compound, space group, case, functional, remark, result, experiment
InGaS2, -, freestanding sheet, PBE, doubtful, electron affinity χ 3.99 eV, -
Pb2ZrTiO6, P4/mmm, started as Cmmm, PBE, -, relative energy vs. the P4/mmm polymorph 0.00 meV atom⁻¹, -
zincblende SiGe, -, -, PBEsol, -, enthalpy of formation 0.02 eV/atom, -
In5Al2N7, C2, -0.8% biaxial strain in the (001) plane, rev-vdW-DF2, -, electron band mass 0.09 m₀, -
2H-GaS, -, -, vdW-DF-C09, without LO-TO splitting, ω_max(Γ) 364 1/cm, "highest zone-centre phonon 360.6 cm⁻¹ (β, single crystal, 298 K, A1g, highest Raman-active mode, Raman scattering)"
NiSbO3, P4mm, -, LDA, -, electronic density of states near the Fermi level (within about 0.4 eV) 0.424 states/eV per atom, -
MnFe6Pt, P4/mmm, -, r²SCAN+rVV10, -, total magnetic moment per atom 2.52 Bohr magnetons per atom, -
Sc2Ge2Te5, P-3m1, -1.2% uniaxial strain along [11-20], rev-vdW-DF2, -, strain-induced change in total energy 0.901 meV atom⁻¹; tension-positive uniaxial stress -0.812 GPa, -